DFT results

crystal & space group & theory & formation energy per atom [eV/atom] \\
\hline
CdBeGeSO3 & P1, No. 1 & HSE06 & -1.62 \\